{"formula": "tetragonal perovskite barium titanium oxide", "case": "Ta substituting for Ba", "xc": "HSE06", "remark": "the perfect host is probably unstable at 0 K; spin-orbit coupling matters here, and is left out; less sure for a partly filled d or f shell; the host's gap is unsure", "E(2+/3+) - E_VBM [eV]": 3.06, "E_CBM - E(2+/3+) [eV]": 0.31}
{"formula": "hafnium zirconate", "sg": "P2₁, monoclinic", "case": "Ce substituting for Zr, alloy with ordered site occupancies", "xc": "DD-RSH-CAM", "remark": "less sure for a partly filled d or f shell; the carriers may be the host's own; a charge may not be stable; not checked against measurements", "E(2-/1-) - E_VBM [eV]": 6.30, "E_CBM - E(2-/1-) [eV]": 0.44}
{"formula": "O₂ at the Se site of a free-standing CdI2-type (1T) PtSe₂ monolayer", "xc": "dielectric-dependent range-separated hybrid r2SCAN", "remark": "the same atoms are lower as another defect; such values missed their lab check", "E(1-/0) - E_VBM [eV]": 2.32, "E_CBM - E(1-/0) [eV]": 0.15, "vacuum-aligned ε(0/-1) [eV]": -4.12}
{"formula": "interstitial Mo atom in OSG (SiCOH) with two methyl groups per three Si atoms", "case": "average of the lowest-energy sites of the cells", "xc": "HSE06 on r2SCAN geometries", "remark": "not checked against measurements; the glass is a bond-switching model", "E(1+/2+) - E_VBM [eV]": 2.56, "E(0/1+) - E_VBM [eV]": 4.27}
{"formula": "normal spinel magnesium aluminium oxide", "case": "Cr substituting for Mg", "xc": "r2SCAN with HSE06 band edges", "remark": "less sure for a partly filled d or f shell; an unsure finite-size correction; the carriers may be the host's own; a charge may not be stable; the host's gap may be too narrow; this method missed its lab check", "E(2+/3+) - E_VBM [eV]": 0.55, "E_CBM - E(2+/3+) [eV]": 6.63}
{"formula": "Pd_Mo in free-standing monolayer 2H-MoTe₂", "xc": "HSE06", "remark": "such values missed their lab check", "E(1-/0) - E_VBM [eV]": 1.02, "E_CBM - E(1-/0) [eV]": 0.55, "vacuum-aligned ε(0/-1) [eV]": -4.20}
{"formula": "monoclinic zirconium oxide", "case": "Rh substituting for Zr, net spin moment: 1 μB for charge -4, 0 μB for charge -5, metastable defect configuration for charge -5", "xc": "HSE06", "remark": "one charge is never the lowest (negative U); it has rearranged away from the named sites", "E(5-/4-) - E_VBM [eV]": 5.02, "E_CBM - E(5-/4-) [eV]": 0.27}
{"formula": "2H-tungsten(IV) sulfide", "sg": "P6₃/mmc, hexagonal", "case": "Gd substituting for W", "xc": "DD-RSH-CAM", "remark": "a charge may not be stable; this method missed its lab check; 4f levels left out", "E(3-/2-) - E_VBM [eV]": 1.55, "E_CBM - E(3-/2-) [eV]": 0.07}
{"formula": "α-quartz silicon(IV) oxide", "sg": "P3₂21, trigonal", "case": "S substituting for O", "xc": "DD-RSH-CAM", "remark": "the carriers may be the host's own; a charge may not be stable; the host's gap may be too wide", "E(1+/2+) - E_VBM [eV]": 1.83, "E_CBM - E(1+/2+) [eV]": 9.10}
{"formula": "single Sn atom inserted into an amorphous SiCN:H network with 39 at.% H", "case": "average of the lowest-energy sites of the cells", "xc": "HSE06 on r2SCAN geometries", "remark": "not checked against measurements; the glass is a bond-switching model", "E(0/2+) - E_VBM [eV]": 1.45}
{"formula": "(C_Se–V_Se) pair, both in one Se plane, in free-standing trigonal-prismatic (2H) monolayer WSe₂", "xc": "r2SCAN+rVV10", "remark": "such values missed their lab check", "E(2-/1-) - E_VBM [eV]": 1.94, "E_CBM - E(2-/1-) [eV]": -0.24, "vacuum-aligned ε(-1/-2) [eV]": -3.40}
{"formula": "monoclinic hafnium dioxide", "case": "Hf vacancy, net spin moment: 1 μB for charge -1, 0 μB for charge -2, metastable defect configuration for charge -2", "xc": "HSE06", "remark": "one charge is never the lowest (negative U)", "E(2-/1-) - E_VBM [eV]": 2.44, "E_CBM - E(2-/1-) [eV]": 3.28}